When BaHfAu2Ga2 (P-6m2) is calculated with DFT-PBEsol, the formation energy per atom is -0.63 eV atom⁻¹. We ran BEEF-vdW on Ga₂SiS (I-42d, No. 122) (remark: doubtful: it includes the strain energy of another functional's geometry) and found that its formation energy per atom is -0.29 eV atom⁻¹. When Ti₆Ir₇Al₁₆ (Fm-3m, No. 225) is calculated with DFT-PBEsol, the formation energy per atom is -0.75 eV atom⁻¹. We ran PET-OMat-S (machine-learned potential) on LaZrPd₂Sb₂ (P-3m1, No. 164) and found that its formation energy per atom is -0.94 eV atom⁻¹.